Formula  Functional  Remark  Acceptor ionization energy (0/−1) [eV]  (0/−1) thermodynamic transition level below the conduction band edge [eV]  ε(0/-1) − E_vac [eV]
F on As's site in free-standing monolayer arsenene (buckled honeycomb)  rev-vdW-DF2  the same atoms are lower as another defect; such values missed their lab check  1.46  0.10  -4.03